Calculated properties

Calculations on iron replacing indium in zinc-blende InP (#216) (charge -1, spin 2, about D2d symmetry, nucleus: In with 4 P at 2.56 Å, 8.34 Å from the atom with the most spin, mean of 4 alike) with DFT-HSE06 yield a net unpaired spin inside the atomic Voronoi polyhedron of 0.001 electrons and a p-orbital spin population in the atom's PAW sphere of 0.001 electrons. Calculations on Fe on Si's site at the 90° Shockley partial in cubic Si (#227) (Burgers vector 1/6⟨112⟩, line along ⟨110⟩, glide plane (111), core structure: glide set, with the single-period reconstruction, one defect per 15.4 Å of line) with HSE06 on r2SCAN geometries (remark: the same calculation in r2SCAN missed its lab check) yield a binding energy to the dislocation (positive = attractive) at a Fermi level 0.1 eV above the VBM of 1.46 eV and a binding energy to the dislocation (positive = attractive) at a Fermi level 0.98 eV above the VBM of 1.20 eV. With optB86b-vdW on r2SCAN geometries, we obtain for iron replacing cobalt in cubic CoSi₂ (#225) (remark: not checked against measurements) a solution energy of Fe relative to bulk Fe and bulk Co of 0.61 eV. With DFT-HSE06, we obtain for oxygen interstitial close to the amorphous Al₂O₃/amorphous In₃GaZn₂O₈ interface (7.3 Å into the amorphous In3GaZn2O8 from interface 2, bonded to 1 In + 1 O + 1 Zn at charge +2, bonded to 2 In + 2 Zn at charge -2) (remark: one site in one model) a total spin magnetization in charge state -1 of 1 μB, a shortest bond length of the O atom, to Zn, charge state -1 of 1.910 angstrom, an intrinsic atomic orbital (IAO) partial charge of O in charge state -1 of -1.08 e and a Hirshfeld spin population of the most spin-polarized atom, O, charge state -1 of 0.81 μB. Calculations on an O vacancy in amorphous In-Sn oxide (In:Sn = 5:1) (mean over 3 sites with 3 In + 1 Sn around the O site) with DFT-HSE06 (remark: a learned potential made the glass; not checked against measurements; the RPA puts such levels lower in energy; some of its traps are shallow in r2SCAN, and may ionise in a larger cell; leaves out sites that trap nothing; at some sites another trap is over 1 eV lower) yield a depth of the ε(+2/0) transition level below the CBM, after any downhill hop at each charge of -1.28 eV. With BEEF-vdW + harmonic transition-state theory on rescaled rev-vdW-DF2 geometries and vibrations, we obtain for inward B diffusion at Ru(10-11) (1.5 B atoms/nm², from its most stable site up to 2.15 Å deep to that 2.15 to 4.3 Å deep) (remark: not checked against measurements; a host atom moved far off its site) a log₁₀ rate constant (s⁻¹) at 200 °C of -10.0, a log₁₀ rate constant (s⁻¹) at 300 °C of -6.1 and a log₁₀ rate constant (s⁻¹) at 400 °C of -3.3. Calculations on the reaction O(surface) + H2S(g) → S(surface) + H2O(g) on initially bare amorphous Al2O3, after replacing 2.7 O per nm² by S (1.11 nm² cell) with RPBE//r2SCAN+rVV10 (remark: not checked against measurements; a rebuilt layer, which a real surface needn't reach; one patch of a glass that a learned potential made) yield an average reaction energy from zero to this coverage of 0.12 eV and an avg. reaction energy, initial coverage 0.9 nm⁻², final coverage as stated of 0.08 eV. With HSE06 on r2SCAN geometries, we obtain for an In atom (bonded to 5 O; 3.75 Å from the defect) at an O vacancy holding one H (charge +1; as H on metal; the missing O was bonded to 4 In; nearest metals In at 2.0 Å, In at 2.1 Å, In at 2.2 Å, In at 2.9 Å and In at 3.5 Å) in In₂O₃ in the amorphous state (remark: such values missed their lab check, which had only other elements; a learned potential made the glass) an indium-115 quadrupolar coupling C_Q of 115 MHz. With DFT-r2SCAN, we obtain for Ir on Ti's site in rutile TiO2 (P42/mnm) (net spin 2 μB at charge +3 and 3 μB at charge +2) (remark: the spin is unsure; depends on the cell's size; the host itself traps this carrier about as well; this method missed its lab check) a (3+/2+) triple donor level above the valence band of 0.11 eV and a (3+/2+) triple donor level below the conduction band of 2.11 eV. With RPBE + harmonic transition-state theory on rescaled r2SCAN geometries and vibrations, we obtain for chlorine diffusing interstitially in tetragonal RuO₂ (#136) (at rest Cl takes a site of O and pushes that atom out, in the fastest direction, along [001], under 1 bar of Cl2, as if the solution stayed dilute and no compound formed) (remark: not checked against measurements; run without spin, though r2SCAN would give the crystal moments; one saddle of the network is mostly a move of host atoms, with an assumed prefactor; an unconverged hop may be higher; reaching this path from the most stable site may cost more) a log₁₀ of the permeability Φ (atoms m⁻¹ s⁻¹) at 100 °C of -68.7, a log₁₀ of the permeability Φ (atoms m⁻¹ s⁻¹) at 400 °C of -30.4 and a log₁₀ of the permeability Φ (atoms m⁻¹ s⁻¹) at 800 °C of -12.5. Calculations on an Al atom (in AlCl2; bonded to 2 Cl, and to 2 O of the surface) of the adsorbed product of the step O-H* + AlCl3 → O-AlCl2* + HCl on amorphous HfO₂ bearing 6.7 OH groups per square nanometer (coverage 0.84 per nm²) with PBEsol ΔSCF on r2SCAN+rVV10 geometries (remark: its lab check passed, but had no case like this; one small patch, and a learned potential made the glass; its calibration, in a metal, may not carry over; the product may have lower forms) yield an Al 2p3/2 binding energy (referenced to the vacuum level of the adsorbate-free surface, calibrated to one measured line) of 78.57 eV. With DFT-r2SCAN, we obtain for the carbon–vacancy complex (C_As–V_As) in zinc-blende GaAs (#216) (charge +2, Cs symmetry, local vibrational mode: the 3rd highest of 3, mainly a stretch of Ga-C) a vibrational frequency in the harmonic approximation of 512 cm^-1, a harmonic wavenumber for a supercell of 64 lattice sites with single-k-point sampling of 499 cm^-1 and a harmonic wavenumber ν̃ with the defect's carbon-12 atom replaced by carbon-13 of 493 cm^-1.